At the PBEsol level, Cd4SSe2Te in C2/m shows a lowest optical phonon at the zone centre (negative if imaginary) of 21.28 cm⁻¹.

At the r2SCAN level, Al3 As2 Sb1 in Imm2 (+1.5% biaxial strain in the (010) plane) shows a lowest optical phonon at the zone centre (negative if imaginary) of 82.84 cm⁻¹, a mean lattice thermal conductivity at 300 K of 46.46 W/(m K) and a mean lattice thermal conductivity at 300 K with a single isotope of each element of 47.66 W/(m K).

At the PBEsol level, ordered Mg0.25Hg0.75O in P-4m2 shows a lowest optical phonon at the zone centre (negative if imaginary) of -27.97 cm⁻¹.

According to HSE06, Ba1 Ni1 in P63/mmc has a lowest optical phonon at the zone centre (negative if imaginary) of 52.38 cm⁻¹.

At the r²SCAN+D3(BJ)-ATM level, Ba4 Cl5 Sb1 in Immm shows a lowest optical phonon at the zone centre (negative if imaginary) of 36.23 cm⁻¹, a mean electronic relative permittivity of 3.733 and a long-wavelength refractive index (mean over directions) of 1.932.

According to HSE06, iron tetraboride (FeB4) in Immm has a lowest optical phonon at the zone centre (negative if imaginary) of 441.7 cm⁻¹.

According to PBEsol, ScNi2Ge2 in I4/mmm (on the lattice of ScNi2Si2) has a lowest optical phonon at the zone centre (negative if imaginary) of 101.9 cm⁻¹.

According to r2SCAN, Be1 Mg1 N2 Sr1 in I4mm has a lowest optical phonon at the zone centre (negative if imaginary) of -216.1 cm⁻¹.

At the r2SCAN level, CaCuRuSi2 in I-4m2 shows a lowest optical phonon at the zone centre (negative if imaginary) of 158.6 cm⁻¹.

According to MEAM (force field), CoPt3 in C2/m (+1.2% biaxial strain in the (001) plane) has a lowest optical phonon at the zone centre (negative if imaginary) of 96.03 cm⁻¹.

At the r2SCAN level, InGa3P2Sb2 in P3m1 (+3% biaxial strain in the (0001) plane, other dimensions held) shows a lowest optical phonon at the zone centre (negative if imaginary) of 41.09 cm⁻¹.

At the HSE06 level, Ag1 Al3 Ti2 in Cmmm (+1.5% biaxial strain in the (010) plane, other dimensions held) shows a lowest optical phonon at the zone centre (negative if imaginary) of 107.1 cm⁻¹.